DFT results

According to r²SCAN, Mn2Ru5Co (space group P3m1) (cell parameters taken from Mn2Fe5Co) has a density of states within about 0.2 eV of the Fermi energy of 0.779 states/eV per atom.